formula, space group, case, method, remark, result
monoclinic Cl6InTl, C2, (001) plane strained biaxially by -1.2%, PET-OMat-S+D3(BJ) (machine-learned potential), -, ΔE vs. the undeformed cell 1.257 meV atom⁻¹; average in-plane stress (tensile positive) -0.625 GPa
orthorhombic Ge3Ni2PtSi3, Amm2, P = 16 GPa, BLYP, doubtful, DOS within ~0.2 eV of EF 0.357 states/eV per atom
orthorhombic AgGeSm, Cmc21, -, PET-OMat-S (machine-learned potential), -, ΔEf -0.63 eV/atom
rhombohedral ordered Ga0.25Al0.75As, R3m, (0001) plane strained biaxially by -1%, DFT (PBEsol), -, unit-cell parameter a 3.975 Å; unit-cell edge length c 39.53 Å; D_calc 4.148 g/cm3; average nearest-neighbor distance 2.443 Å; shortest Ga nearest-neighbour distance 2.442 Å; longest Ga bond length in the first coordination shell 2.450 Å
AuRhGeS4, Imma, "-2.25% biaxial strain in the (100) plane, other dimensions held", hybrid DFT (HSE06), -, calculated band gap 1.42 eV
cubic Cs2F6NaZn, Fm-3m, (111) plane strained biaxially by +0.5%, r2SCAN+SOC, -, ΔE vs. the undeformed cell 0.219 meV atom⁻¹; average in-plane stress (tensile positive) 0.401 GPa
Ba4Au2BiP, Pmmm, -, hybrid DFT (HSE06), -, calculated minimum vertical band gap 0.926 eV
rhombohedral Ag2La4MgZn, R-3m, -, hybrid DFT (HSE06), -, calculated band gap 0.00 eV